- Co8Al3Si5 in P1: HSE06 (remark: doubtful: it includes the strain energy of another functional's geometry) energy relative to the composition-weighted average of CoSi and CoAl in their P213 forms -168.5 meV atom⁻¹
- LaPtSbO6 in P312: PBEsol (remark: doubtful) effective mass of electrons 1.53 m0
- Sc8Ru2Al in Cm, substitutional Y on the Sc site (YSc) (5-fold site), site fraction 1/24: PBEsol substitution energy 0.12 eV
- Mg9Si5 in P63/m, Sb substituting for Mg (11-fold site), 1 in 18: HSE06 substitution energy 1.54 eV
- Au2In in I4/mmm, Ni substituting for Au, 1 in 18: r2SCAN+rVV10 N(E) within ~0.4 eV of EF 0.330 states/eV per atom
- LiLuS2 in R-3m, neutral O at an interstitial site (O_i), calculated in a cell of 28 atoms: r2SCAN+D3(BJ) calculated largest gap near EF 2.332 eV, calculated energy separation between the highest filled and lowest empty states 2.332 eV
- Sr2Rh4ZnSn3 in C222, substitutional Sb on the Sn site (SbSn) (5-fold site), site fraction 1/9: HSE12 N(E) within ~0.4 eV of EF 0.343 states/eV per atom
- LuCu2Si2(100) surface in I4/mmm, 5.8 Å thick film: rev-vdW-DF2 calculated band-gap energy 0.00 eV; vs observed: bulk LuCu2Si2 (I4/mmm): band gap = 0 eV (a metal, no gap)